{"formula": "a free-standing (112) film of 8 cation layers cut from tetragonal (P42/nmc) ZrO2", "case": "indexed on a 3.6 × 3.6 × 5.2 Å cell, at +1.5% biaxial strain, bare", "xc": "PBEsol on r²SCAN+rVV10 geometries", "remark": "not checked against measurements; it may have no barrier to the lower form; only metastable", "γ_surf (mean of both faces, relative to the equally strained crystal) [J/m^2]": 1.6, "total energy referenced to the zero-strain bulk monoclinic phase (space group P21/c) [meV per cation]": 563.1, "absolute difference in E_vac between the top and bottom surfaces [eV]": 0.00}
{"formula": "free-standing (100) slab of tetragonal (P42/nmc) Hf0.5Zr0.5O2 with 5 cation layers", "case": "indexed on a 3.6 × 3.6 × 5.2 Å cell, Hf and Zr in alternate planes, bare", "xc": "HSE06 on r²SCAN+rVV10 geometries", "remark": "not checked against measurements", "γ_surf (mean of both faces) [J/m^2]": 1.6, "energy above the bulk monoclinic (P21/c) polymorph [meV per cation]": 842.2, "bulk energy difference ΔE, parent phase minus monoclinic (P21/c) phase [meV per cation]": 124.3, "absolute difference in E_vac between the top and bottom surfaces [eV]": 0.00}
{"formula": "a free-standing (001) film of 6 cation layers cut from monoclinic (P21/c) HfO2", "case": "at +1.5% biaxial strain, bare", "xc": "HSE06 on r²SCAN+rVV10 geometries", "remark": "not checked against measurements", "γ_surf (mean of both faces, relative to the equally strained crystal) [J/m^2]": 1.6, "total energy referenced to the zero-strain bulk monoclinic phase (space group P21/c) [meV per cation]": 486.9, "ΔE_bulk of the parent crystal at the same strain vs. the strain-free m-phase (P21/c) [meV per cation]": 21.5, "absolute difference in E_vac between the top and bottom surfaces [eV]": 0.00}